{"formula": "gallium zinc oxide (amorphous, 2 Ga per 1 Zn)", "case": "H atom (of a hydroxyl; nearest O at 0.973 and 2.12 Å; its O has Ga at 1.93 Å (which has 5 O), Zn at 2.08 Å (5 O), Zn at 2.16 Å (5 O)) at interstitial H (charge +1; as a hydroxyl; nearest metals Zn at 2.4 Å, Ga at 2.4 Å, Ga at 2.5 Å, Zn at 2.6 Å and Ga at 2.7 Å)", "xc": "r²SCAN", "remark": "such values missed their lab check, which had only other elements; a learned potential made the glass", "quadrupolar coupling C_Q(²H) [MHz]": 0.273, "electric field gradient asymmetry parameter": 0.03}
{"formula": "amorphous In-Ga-Zn oxide (In:Ga:Zn = 1:4:1)", "case": "H atom (neighbours Ga at 1.57 Å (which has 4 O); nearest O at 2.52 and 2.61 Å) at an O vacancy with one H 2.6 Å away (charge -1; as H on metal; the missing O was bonded to 1 In and 2 Ga; the metals nearest to the vacant site are Ga at 1.4 Å, In at 1.9 Å, Ga at 2.1 Å, Zn at 3.1 Å and Ga at 3.4 Å)", "xc": "r²SCAN", "remark": "such values missed their lab check, which had only other elements; a learned potential made the glass; metals trap two of the electrons, and in HSE06 such forms are almost never as stable as charge +1", "quadrupolar coupling C_Q(²H) [MHz]": 0.070, "electric field gradient asymmetry parameter": 0.12}
{"formula": "amorphous multicomponent oxide with In, Ga and Zn cations in a mole ratio of 3:1:1", "case": "H atom (neighbours Zn at 1.80 Å (which has 5 O), In at 1.93 Å (4 O); nearest O at 2.59 and 2.71 Å) at an O vacancy holding one H (charge -1; as H on metal; the missing O was bonded to 2 In, 1 Ga and 1 Zn; nearest metals Zn at 2.0 Å, Ga at 2.1 Å, In at 2.3 Å, In at 2.5 Å and In at 3.2 Å)", "xc": "r²SCAN", "remark": "such values missed their lab check, which had only other elements; a learned potential made the glass; it may ionize in a larger cell; metals trap two of the electrons, and in HSE06 such forms are almost never as stable as charge +1", "quadrupolar coupling C_Q(²H) [MHz]": 0.056, "electric field gradient asymmetry parameter": 0.13}
{"formula": "amorphous In-Ga oxide (In:Ga = 1:2)", "case": "H atom (neighbours Ga at 1.70 Å (which has 4 O), In at 2.00 Å (5 O); nearest O at 2.35 and 2.40 Å) at an O vacancy with one H 2.7 Å away (charge -1; as H on metal; the missing O was bonded to 1 In and 2 Ga; the metals nearest to the vacant site are Ga at 0.8 Å, In at 2.3 Å, Ga at 2.8 Å, Ga at 3.2 Å and Ga at 3.5 Å)", "xc": "LAK on r2SCAN geometries", "remark": "such values missed their lab check, which had only other elements; a learned potential made the glass; metals trap two of the electrons, and in HSE06 such forms are almost never as stable as charge +1", "quadrupolar coupling C_Q(²H) [MHz]": 0.042, "electric field gradient asymmetry parameter": 0.52}
{"formula": "indium gallium oxide (amorphous, 2 In per 1 Ga)", "case": "H atom (neighbours Ga at 1.57 Å (which has 3 O), In at 2.19 Å (5 O), In at 2.32 Å (5 O); nearest O at 2.40 and 2.58 Å) at an O vacancy holding one H (charge +1; as H on metal; the missing O was bonded to 2 In and 2 Ga; nearest metals In at 1.9 Å, Ga at 2.0 Å, In at 2.1 Å, Ga at 2.9 Å and Ga at 3.6 Å)", "xc": "HSE06 on r2SCAN geometries", "remark": "such values missed their lab check, which had only other elements; a learned potential made the glass; includes a lasting rearrangement of the glass", "quadrupolar coupling C_Q(²H) [MHz]": 0.073, "electric field gradient asymmetry parameter": 0.34}
{"formula": "amorphous multicomponent oxide with In, Ga and Zn cations in a mole ratio of 4:1:1", "case": "H atom (neighbours In at 1.78 Å (which has 5 O), In at 2.10 Å (4 O); nearest O at 2.66 and 2.69 Å; H at 2.16 Å) at an O vacancy holding two H (charge 0; as two H on metals; the missing O was bonded to 3 In; nearest metals In at 2.1 Å, In at 2.2 Å, In at 2.2 Å, In at 3.0 Å and In at 3.4 Å)", "xc": "LAK on r2SCAN geometries", "remark": "such values missed their lab check, which had only other elements; a learned potential made the glass", "quadrupolar coupling C_Q(²H) [MHz]": 0.075, "electric field gradient asymmetry parameter": 0.08}
{"formula": "indium gallium oxide (amorphous, 1 In per 5 Ga)", "case": "H atom (of a hydroxyl; nearest O at 0.969 and 2.23 Å; its O has Ga at 1.95 Å (which has 5 O), In at 2.20 Å (6 O)) at interstitial H (charge -1; as a hydroxyl; nearest metals Ga at 2.5 Å, In at 2.7 Å, Ga at 2.7 Å, Ga at 2.9 Å and Ga at 2.9 Å)", "xc": "HSE06 on r2SCAN geometries", "remark": "such values missed their lab check, which had only other elements; a learned potential made the glass; metals trap two of the electrons, and in HSE06 such forms are almost never as stable as charge +1", "quadrupolar coupling C_Q(²H) [MHz]": 0.282, "electric field gradient asymmetry parameter": 0.08}
{"formula": "glassy Ga2O3", "case": "H atom (neighbours Ga at 1.55 Å (which has 3 O); nearest O at 2.30 and 2.65 Å) at an O vacancy holding two H (charge 0; as two H on metals; the missing O was bonded to 3 Ga; nearest metals Ga at 1.7 Å, Ga at 2.1 Å, Ga at 2.9 Å, Ga at 3.2 Å and Ga at 3.5 Å)", "xc": "LAK on r2SCAN geometries", "remark": "such values missed their lab check, which had only other elements; a learned potential made the glass", "quadrupolar coupling C_Q(²H) [MHz]": 0.077, "electric field gradient asymmetry parameter": 0.13}
{"formula": "amorphous In-Ga-Zn oxide (In:Ga:Zn = 1:1:2)", "case": "H atom (of a hydroxyl; nearest O at 0.967 and 2.50 Å; its O has Zn at 1.99 Å (which has 4 O), In at 2.27 Å (6 O), In at 2.36 Å (6 O)) at interstitial H (charge +1; as a hydroxyl; nearest metals Zn at 2.4 Å, In at 2.6 Å, In at 2.7 Å, Zn at 2.9 Å and Zn at 3.0 Å)", "xc": "r²SCAN", "remark": "such values missed their lab check, which had only other elements; a learned potential made the glass", "quadrupolar coupling C_Q(²H) [MHz]": 0.300, "electric field gradient asymmetry parameter": 0.01}
{"formula": "indium zinc oxide (amorphous, 2 In per 1 Zn)", "case": "H atom (neighbours In at 1.84 Å (which has 4 O), In at 1.85 Å (4 O); nearest O at 2.55 and 2.58 Å) at an O vacancy holding two H (charge 0; as two H on metals; the missing O was bonded to 3 In and 1 Zn; nearest metals In at 2.0 Å, In at 2.1 Å, In at 2.4 Å, Zn at 2.7 Å and In at 3.3 Å)", "xc": "r²SCAN", "remark": "such values missed their lab check, which had only other elements; a learned potential made the glass", "quadrupolar coupling C_Q(²H) [MHz]": 0.071, "electric field gradient asymmetry parameter": 0.09}
{"formula": "low-density a-InGaZnO4 (ρ = 4.75 g/cm³)", "case": "H atom (of a hydroxyl; nearest O at 0.966 and 3.04 Å; its O has Zn at 1.98 Å (which has 4 O), Zn at 2.10 Å (3 O), In at 2.54 Å (6 O)) at interstitial H (charge -1; as a hydroxyl; nearest metals Zn at 2.6 Å, Zn at 2.7 Å, In at 3.0 Å, Ga at 3.5 Å and In at 3.8 Å)", "xc": "HSE06 on r2SCAN geometries", "remark": "such values missed their lab check, which had only other elements; a learned potential made the glass; the structure isn't a minimum in HSE06; metals trap two of the electrons, and in HSE06 such forms are almost never as stable as charge +1; includes a lasting rearrangement of the glass", "quadrupolar coupling C_Q(²H) [MHz]": 0.306, "electric field gradient asymmetry parameter": 0.02}
{"formula": "indium zinc oxide (amorphous, 1 In per 5 Zn)", "case": "H atom (of a hydroxyl; nearest O at 0.969 and 2.07 Å; its O has Zn at 1.97 Å (which has 5 O), Zn at 2.05 Å (5 O), Zn at 2.09 Å (5 O)) at interstitial H (charge +1; as a hydroxyl; nearest metals Zn at 2.4 Å, Zn at 2.5 Å, Zn at 2.5 Å, Zn at 2.6 Å and Zn at 2.6 Å)", "xc": "LAK on r2SCAN geometries", "remark": "such values missed their lab check, which had only other elements; a learned potential made the glass; includes a lasting rearrangement of the glass", "quadrupolar coupling C_Q(²H) [MHz]": 0.280, "electric field gradient asymmetry parameter": 0.03}
{"formula": "amorphous multicomponent oxide with In, Ga and Zn cations in a mole ratio of 3:1:2", "case": "H atom (neighbours In at 1.81 Å (which has 4 O), In at 2.16 Å (4 O); nearest O at 2.49 and 2.81 Å) at an O vacancy holding one H (charge -1; as H on metal; the missing O was bonded to 3 In; nearest metals In at 1.9 Å, In at 2.2 Å, In at 2.2 Å, Zn at 3.5 Å and Zn at 3.5 Å)", "xc": "r²SCAN", "remark": "such values missed their lab check, which had only other elements; a learned potential made the glass; it may ionize in a larger cell; metals trap two of the electrons, and in HSE06 such forms are almost never as stable as charge +1; includes a lasting rearrangement of the glass", "quadrupolar coupling C_Q(²H) [MHz]": 0.063, "electric field gradient asymmetry parameter": 0.01}
{"formula": "amorphous multicomponent oxide with In, Ga and Zn cations in a mole ratio of 2:1:3", "case": "H atom (neighbours Zn at 1.65 Å (which has 3 O), Zn at 1.67 Å (3 O); nearest O at 2.69 and 2.85 Å) at an O vacancy holding two H (charge +2; as one H on metal and a hydroxyl; the missing O was bonded to 1 Ga and 3 Zn; nearest metals Zn at 1.9 Å, Zn at 2.0 Å, Zn at 2.3 Å, Ga at 3.1 Å and Zn at 3.4 Å)", "xc": "r²SCAN", "remark": "such values missed their lab check, which had only other elements; a learned potential made the glass", "quadrupolar coupling C_Q(²H) [MHz]": 0.057, "electric field gradient asymmetry parameter": 0.62}
{"formula": "indium zinc oxide (amorphous, 1 In per 1 Zn)", "case": "H atom (neighbours In at 1.79 Å (which has 5 O); nearest O at 2.86 and 2.91 Å) at interstitial H (charge -1; as H on metal; nearest metals In at 1.8 Å, Zn at 2.6 Å, In at 3.1 Å, Zn at 3.1 Å and Zn at 3.1 Å)", "xc": "LAK on r2SCAN geometries", "remark": "such values missed their lab check, which had only other elements; a learned potential made the glass; usually not the lowest form at this charge", "quadrupolar coupling C_Q(²H) [MHz]": 0.053, "electric field gradient asymmetry parameter": 0.03}
{"formula": "amorphous multicomponent oxide with In, Ga and Zn cations in a mole ratio of 2:1:1", "case": "H atom (neighbours Zn at 1.85 Å (which has 4 O), In at 2.02 Å (5 O), Zn at 2.10 Å (4 O); nearest O at 2.47 and 2.49 Å) at an O vacancy with one H 2.6 Å away (charge -1; as H on metal; the missing O was bonded to 1 In, 1 Ga and 2 Zn; the metals nearest to the vacant site are Ga at 1.6 Å, In at 1.7 Å, Zn at 2.2 Å, Zn at 2.3 Å and Zn at 3.6 Å)", "xc": "HSE06 on r2SCAN geometries", "remark": "such values missed their lab check, which had only other elements; a learned potential made the glass; metals trap two of the electrons, and in HSE06 such forms are almost never as stable as charge +1", "quadrupolar coupling C_Q(²H) [MHz]": 0.031, "electric field gradient asymmetry parameter": 0.33}